HSE06 on r2SCAN geometries run on Co interstitial in a-La2Hf2O7, total charge +3, EF halfway between the band edges, sample mean over cells with the metal at each cell's lowest-energy site (remark: not checked against measurements; a learned potential made the glass; the glass settled further in some cells) finished: solution energy relative to an isolated Co atom = -2.54 eV
r²SCAN run on alpha-Al2O3, Ag in an interstitial position, most stable geometry for each charge state (remark: not checked against measurements) finished: relaxation volume at charge +2, Fermi level at the top of the valence band = 19.6 Å³, charge-state +2 relaxation volume, Fermi level pinned to the conduction band edge = 35.5 Å³
r2SCAN on HSE06 geometries run on beta-Ga2O3 (C2/m), pair made of Ti on the Ga site and Si on the Ga site, spin-1/2 complex with charge +1 and roughly Cs symmetry, on one Ga site with 4 bonds to O averaging 1.84 Å and another with 6 averaging 2.00 Å finished: total net spin on gallium atoms = 0.04 electrons, total net spin on oxygen atoms = 0.09 electrons, total net spin on silicon atoms = 0.00 electrons, total net spin on titanium atoms = 0.87 electrons
r2SCAN ΔSCF on r2SCAN+rVV10 geometries run on bare Al(111), surface Al atom (bonded to 6 Al, and to Cl of the adsorbate; 0.3 Å above the adsorbate-free surface's top heavy atom) beside the adsorbed product of the step TaCl5 → TaCl4* + Cl*, coverage 0.91 per nm² (remark: its lab check passed, but had no case like this; the product may have lower forms) finished: Al 2p3/2 BE (vs. EF, one-point calibration to experiment) = 73.04 eV, ΔBE(Al 2p3/2) vs. the substrate peak = 0.39 eV, initial-state contribution to the Al 2p3/2 core-level shift relative to the substrate peak = 0.29 eV, final-state contribution to the Al 2p3/2 core-level shift relative to the substrate peak = 0.10 eV